First-principles data

- oxygen vacancy complexed with NH in the vicinity of the SiO$_{2}$/InGaZnO$_{4}$ interface (both amorphous, model 2), d$_{int}$ = 1.3 Å (in a-InGaZnO$_{4}$, from interface #2): DFT (r2SCAN) (remark: one site in one model; the glass itself may hold the carrier; the passivant doesn't stay bonded at the defect; includes a wider rearrangement of the stack; an unsure charge correction; its depth differs with its charge; the same calculation in HSE06 missed its lab check) defect level (+4/+2) above E$_{V}$ of a-InGaZnO$_{4}$ 0.35 eV